We ran PBEsol on ordered Ga0.5Al0.5N (R3m, No. 160) (ε_[11-20] = -1%, uniaxial) and found that its energy difference ΔE with respect to the unstrained lattice is 1.055 meV atom⁻¹ and its σ_uniaxial (tensile > 0) is -3.028 GPa.

We ran rigid-ion Morse (force field) on SrCu2O2 (I41/amd) (+1.6% uniaxial strain along [110]) (remark: doubtful: it relaxed to a cell whose proportions differ from the given one's by over 8%) and found that its energy difference ΔE with respect to the unstrained lattice is 0.500 meV atom⁻¹ and its σ_uniaxial (tensile > 0) is 0.738 GPa.

When MgRuGa (Pmmm, No. 47) (biaxial ε_∥ = +2.4%, (100) plane) is calculated with MACE-MPA-0 (machine-learned potential), the energy difference ΔE with respect to the unstrained lattice is 7.846 meV atom⁻¹ and the avg. in-plane stress (+ = tension) is 2.795 GPa.

When ordered Ge0.125Si0.875 (Cm, No. 8) (biaxial ε_∥ = -2.4%, (001) plane) is calculated with PET-OMAD-S (machine-learned potential), the energy difference ΔE with respect to the unstrained lattice is 11.50 meV atom⁻¹ and the avg. in-plane stress (+ = tension) is -3.866 GPa.

When AlBNP (Pmm2, No. 25) (ε_[001] = -2.4%, uniaxial) is calculated with PET-MAD-S 1.6 (machine-learned potential) (remark: doubtful: it relaxed to a cell whose proportions differ from the given one's by over 8%), the energy difference ΔE with respect to the unstrained lattice is 4.014 meV atom⁻¹ and the σ_uniaxial (tensile > 0) is -4.841 GPa.

When M-type LuTaO4 (C2/c) (-1% uniaxial strain along [001]) is calculated with PET-MAD-S 1.6 (machine-learned potential), the energy difference ΔE with respect to the unstrained lattice is 1.083 meV atom⁻¹ and the σ_uniaxial (tensile > 0) is -2.886 GPa.

When potassium hexafluoroarsenate (R-3, No. 148) (ε_[0001] = -1.5%, uniaxial) is calculated with LDA, the energy difference ΔE with respect to the unstrained lattice is 0.693 meV atom⁻¹ and the σ_uniaxial (tensile > 0) is -1.237 GPa.

When Rb2TlInO4 (P2/m, No. 10) (biaxial ε_∥ = +2%, (010) plane) is calculated with TM, the energy difference ΔE with respect to the unstrained lattice is 5.645 meV atom⁻¹ and the avg. in-plane stress (+ = tension) is 2.910 GPa.

We ran PBEsol on Sc2InN3 (I4/mmm) (+2.25% biaxial strain in the (001) plane) and found that its energy difference ΔE with respect to the unstrained lattice is 12.78 meV atom⁻¹ and its avg. in-plane stress (+ = tension) is 7.573 GPa.

When TaNi5 (P-62m, No. 189) (ε_[0001] = -3%, uniaxial) is calculated with MACE-MPA-0 (machine-learned potential), the energy difference ΔE with respect to the unstrained lattice is 9.693 meV atom⁻¹ and the σ_uniaxial (tensile > 0) is -8.764 GPa.

When ordered AlP0.5As0.25Sb0.25 (R3m, No. 160) (biaxial ε_∥ = +1.5%, (0001) plane) is calculated with LDA, the energy difference ΔE with respect to the unstrained lattice is 4.925 meV atom⁻¹ and the avg. in-plane stress (+ = tension) is 2.307 GPa.

We ran AM05 on InN (F-43m) (-1.6% biaxial strain in the (001) plane) and found that its energy difference ΔE with respect to the unstrained lattice is 3.405 meV atom⁻¹ and its avg. in-plane stress (+ = tension) is -2.184 GPa.

We ran PBEsol on carbon dioxide (C2, No. 5) (biaxial ε_∥ = -3%, (001) plane) and found that its energy difference ΔE with respect to the unstrained lattice is 15.35 meV atom⁻¹ and its avg. in-plane stress (+ = tension) is -9.159 GPa.

When silicon carbide (P3m1, No. 156) (ε_[11-20] = -3%, uniaxial) is calculated with r2SCAN, the energy difference ΔE with respect to the unstrained lattice is 15.32 meV atom⁻¹ and the σ_uniaxial (tensile > 0) is -16.17 GPa.

We ran CAM-B3LYP on ordered CaAuAs0.5P0.5 (P3m1, No. 156) (+1.8% [0001]/[11-20] shear strain) and found that its energy difference ΔE with respect to the unstrained lattice is 0.577 meV atom⁻¹ and its shear stress τ is 0.463 GPa.

When ScBiO3 (Cc) (+3% biaxial strain in the (100) plane) is calculated with r2SCAN, the energy difference ΔE with respect to the unstrained lattice is 14.11 meV atom⁻¹ and the avg. in-plane stress (+ = tension) is 5.218 GPa.